reduced-density amorphous InGaZnO₄ (ρ = 4.75 g cm⁻³), O vacancy (charge +1; the missing O was bonded to 1 In and 2 Ga; nearest metals In at 1.7 Å, Ga at 1.8 Å, Ga at 2.3 Å, Ga at 3.2 Å and Ga at 3.6 Å)
functional: DFT-r2SCAN
remark: not checked against measurements; a learned potential made the glass; this form is never the stable one in HSE06
rms EPR linewidth ΔB_rms (whole pattern, In, Ga and H hyperfine structure): 180.4 mT
rms width of the whole ESR spectrum from In, Ga and H hyperfine coupling with the dominant nucleus omitted: 57.5 mT
unpaired-spin participation ratio relative to the cell size (about 170 atoms): 0.053

a-InGaZnO (In:Ga:Zn = 2:3:1), O vacancy (charge +1)
functional: LAK on r2SCAN geometries
remark: not checked against measurements; a learned potential made the glass; such forms are almost never the stable ones; some sites may ionize in a larger cell; some sites aren't minima in HSE06
standard deviation of the full EPR spectrum due to In, Ga and H hyperfine coupling, averaged over 26 sites: 228.6 mT
smallest overall electron spin resonance rms line width due to In, Ga and H hyperfine structure among 26 sites: 9.0 mT
largest overall EPR linewidth (standard deviation) from In, Ga and H hyperfine interactions across 26 sites: 709.8 mT
1σ variation in the total rms hyperfine broadening of the ESR spectrum by In, Ga and H nuclei over 26 sites: 210.1 mT

a-InGaZnO (In:Ga:Zn = 1:3:2), O vacancy (charge +1; the missing O was bonded to 2 In and 2 Zn; nearest metals In at 2.0 Å, Zn at 2.1 Å, Zn at 2.3 Å, In at 2.8 Å and Zn at 3.2 Å)
functional: LAK on r2SCAN geometries
remark: not checked against measurements; a learned potential made the glass; this form is never the stable one in HSE06
rms EPR linewidth ΔB_rms (whole pattern, In, Ga and H hyperfine structure): 372.2 mT
rms width of the whole ESR spectrum from In, Ga and H hyperfine coupling with the dominant nucleus omitted: 6.9 mT
unpaired-spin participation ratio relative to the cell size (about 170 atoms): 0.040

Ga₂O₃ in the amorphous phase, interstitial H (charge 0; as a hydroxyl; nearest metals Ga at 2.1 Å, Ga at 2.4 Å, Ga at 2.6 Å, Ga at 2.9 Å and Ga at 3.4 Å)
functional: HSE06 on r2SCAN geometries
remark: not checked against measurements; a learned potential made the glass; this form is never the stable one in HSE06
rms EPR linewidth ΔB_rms (whole pattern, In, Ga and H hyperfine structure): 116.2 mT
rms width of the whole ESR spectrum from In, Ga and H hyperfine coupling with the dominant nucleus omitted: 2.7 mT
unpaired-spin participation ratio relative to the cell size (about 180 atoms): 0.022

a-Ga-Zn-O (cation ratio Ga:Zn = 1:1), O vacancy (charge +1; the missing O was bonded to 1 Ga and 3 Zn; nearest metals Zn at 1.9 Å, Zn at 2.0 Å, Zn at 2.1 Å, Ga at 2.1 Å and Ga at 3.2 Å)
functional: LAK on r2SCAN geometries
remark: not checked against measurements; a learned potential made the glass; this form is never the stable one in HSE06
rms EPR linewidth ΔB_rms (whole pattern, In, Ga and H hyperfine structure): 2.9 mT
rms width of the whole ESR spectrum from In, Ga and H hyperfine coupling with the dominant nucleus omitted: 2.5 mT
unpaired-spin participation ratio relative to the cell size (about 160 atoms): 0.065

a-InGaZnO (In:Ga:Zn = 1:1:4), O vacancy (charge +1; the missing O was bonded to 1 In, 1 Ga and 2 Zn; nearest metals Ga at 1.8 Å, Zn at 2.2 Å, In at 2.5 Å, Zn at 2.6 Å and Zn at 3.2 Å)
functional: LAK on r2SCAN geometries
remark: not checked against measurements; a learned potential made the glass; this form is never the stable one in HSE06
rms EPR linewidth ΔB_rms (whole pattern, In, Ga and H hyperfine structure): 68.5 mT
rms width of the whole ESR spectrum from In, Ga and H hyperfine coupling with the dominant nucleus omitted: 5.7 mT
unpaired-spin participation ratio relative to the cell size (about 160 atoms): 0.052

a-In-Zn-O (cation ratio In:Zn = 5:1), O vacancy (charge +1; the missing O was bonded to 4 In; nearest metals In at 1.9 Å, In at 2.1 Å, In at 2.4 Å, In at 2.9 Å and In at 3.7 Å)
functional: HSE06 on r2SCAN geometries
remark: not checked against measurements; a learned potential made the glass; it may ionize in a larger cell; this form is never the stable one in HSE06
rms EPR linewidth ΔB_rms (whole pattern, In, Ga and H hyperfine structure): 345.2 mT
rms width of the whole ESR spectrum from In, Ga and H hyperfine coupling with the dominant nucleus omitted: 58.4 mT
unpaired-spin participation ratio relative to the cell size (about 170 atoms): 0.046

a-InGaZnO (In:Ga:Zn = 2:1:1), O vacancy holding one H (charge 0; with one electron trapped on metals)
functional: LAK on r2SCAN geometries
remark: not checked against measurements; a learned potential made the glass; such forms are almost never the stable ones; some sites may ionize in a larger cell; some sites ionize in HSE06
standard deviation of the full EPR spectrum due to In, Ga and H hyperfine coupling, averaged over 4 sites: 133.3 mT
smallest overall electron spin resonance rms line width due to In, Ga and H hyperfine structure among 4 sites: 42.6 mT
largest overall EPR linewidth (standard deviation) from In, Ga and H hyperfine interactions across 4 sites: 258.8 mT
1σ variation in the total rms hyperfine broadening of the ESR spectrum by In, Ga and H nuclei over 4 sites: 90.6 mT

a-InGaZnO (In:Ga:Zn = 3:2:1), O vacancy (charge +1; the missing O was bonded to 3 In and 1 Ga; nearest metals In at 1.6 Å, Ga at 2.0 Å, In at 2.5 Å, In at 2.7 Å and Zn at 3.3 Å)
functional: LAK on r2SCAN geometries
remark: not checked against measurements; a learned potential made the glass; it may ionize in a larger cell; this form is never the stable one in HSE06
rms EPR linewidth ΔB_rms (whole pattern, In, Ga and H hyperfine structure): 320.3 mT
rms width of the whole ESR spectrum from In, Ga and H hyperfine coupling with the dominant nucleus omitted: 76.4 mT
unpaired-spin participation ratio relative to the cell size (about 170 atoms): 0.131

a-In-Zn-O (cation ratio In:Zn = 1:1), O vacancy (charge +1; the missing O was bonded to 1 In and 3 Zn; nearest metals In at 1.7 Å, Zn at 2.2 Å, Zn at 2.4 Å, Zn at 2.9 Å and Zn at 3.3 Å)
functional: DFT-r2SCAN
remark: not checked against measurements; a learned potential made the glass; it may ionize in a larger cell; this form is never the stable one in HSE06
rms EPR linewidth ΔB_rms (whole pattern, In, Ga and H hyperfine structure): 363.1 mT
rms width of the whole ESR spectrum from In, Ga and H hyperfine coupling with the dominant nucleus omitted: 10.6 mT
unpaired-spin participation ratio relative to the cell size (about 160 atoms): 0.056

a-InGaZnO (In:Ga:Zn = 5:1:6), O vacancy (charge +1; the missing O was bonded to 1 In, 1 Ga and 2 Zn; nearest metals Ga at 1.6 Å, In at 2.1 Å, Zn at 2.2 Å, Zn at 2.9 Å and Zn at 2.9 Å)
functional: HSE06 on r2SCAN geometries
remark: not checked against measurements; a learned potential made the glass; it may ionize in a larger cell; this form is never the stable one in HSE06
rms EPR linewidth ΔB_rms (whole pattern, In, Ga and H hyperfine structure): 155.3 mT
rms width of the whole ESR spectrum from In, Ga and H hyperfine coupling with the dominant nucleus omitted: 31.1 mT
unpaired-spin participation ratio relative to the cell size (about 160 atoms): 0.057

amorphous In-Ga-Zn oxide (In:Ga:Zn = 1:2:1), O vacancy holding one H (charge 0; as H on metal; the missing O was bonded to 1 In and 2 Zn; nearest metals Zn at 1.8 Å, Zn at 1.8 Å, In at 2.6 Å, Ga at 3.3 Å and Ga at 3.7 Å)
functional: DFT-r2SCAN
remark: not checked against measurements; a learned potential made the glass; this form is never the stable one in HSE06
rms EPR linewidth ΔB_rms (whole pattern, In, Ga and H hyperfine structure): 832.0 mT
rms width of the whole ESR spectrum from In, Ga and H hyperfine coupling with the dominant nucleus omitted: 7.7 mT
unpaired-spin participation ratio relative to the cell size (about 170 atoms): 0.026

a-InGaZnO (In:Ga:Zn = 1:3:6), interstitial H (charge 0; as H on metal; nearest metals Zn at 1.8 Å, Ga at 2.8 Å, Zn at 2.9 Å, Zn at 3.0 Å and Zn at 3.2 Å)
functional: LAK on r2SCAN geometries
remark: not checked against measurements; a learned potential made the glass; the structure isn't a minimum in HSE06; this form is never the stable one in HSE06
rms EPR linewidth ΔB_rms (whole pattern, In, Ga and H hyperfine structure): 20.4 mT
rms width of the whole ESR spectrum from In, Ga and H hyperfine coupling with the dominant nucleus omitted: 1.2 mT
unpaired-spin participation ratio relative to the cell size (about 150 atoms): 0.029

amorphous Ga-Zn oxide (Ga:Zn = 5:1), O vacancy (charge +1; the missing O was bonded to 3 Ga; nearest metals Ga at 1.8 Å, Ga at 2.0 Å, Ga at 2.3 Å, Ga at 3.2 Å and Ga at 3.7 Å)
functional: HSE06 on r2SCAN geometries
remark: not checked against measurements; a learned potential made the glass; this form is never the stable one in HSE06
rms EPR linewidth ΔB_rms (whole pattern, In, Ga and H hyperfine structure): 96.0 mT
rms width of the whole ESR spectrum from In, Ga and H hyperfine coupling with the dominant nucleus omitted: 10.6 mT
unpaired-spin participation ratio relative to the cell size (about 170 atoms): 0.029

amorphous Ga-Zn oxide (Ga:Zn = 2:1), O vacancy (charge +1; the missing O was bonded to 2 Ga and 2 Zn; nearest metals Ga at 1.8 Å, Zn at 2.1 Å, Ga at 2.4 Å, Zn at 2.5 Å and Ga at 3.4 Å)
functional: HSE06 on r2SCAN geometries
remark: not checked against measurements; a learned potential made the glass; this form is never the stable one in HSE06
rms EPR linewidth ΔB_rms (whole pattern, In, Ga and H hyperfine structure): 124.3 mT
rms width of the whole ESR spectrum from In, Ga and H hyperfine coupling with the dominant nucleus omitted: 2.8 mT
unpaired-spin participation ratio relative to the cell size (about 170 atoms): 0.023

amorphous In-Ga-Zn oxide (In:Ga:Zn = 1:4:1), O vacancy (charge +1; the missing O was bonded to 1 In and 2 Ga; nearest metals In at 1.6 Å, Ga at 2.6 Å, Ga at 3.1 Å, Zn at 3.3 Å and Ga at 3.4 Å)
functional: LAK on r2SCAN geometries
remark: not checked against measurements; a learned potential made the glass; this form is never the stable one in HSE06
rms EPR linewidth ΔB_rms (whole pattern, In, Ga and H hyperfine structure): 714.0 mT
rms width of the whole ESR spectrum from In, Ga and H hyperfine coupling with the dominant nucleus omitted: 13.0 mT
unpaired-spin participation ratio relative to the cell size (about 170 atoms): 0.023